formula	symmetry	theory	theoretical least direct gap [eV]
tetragonal Be2SrN2	#140	DFT-HSE06	3.18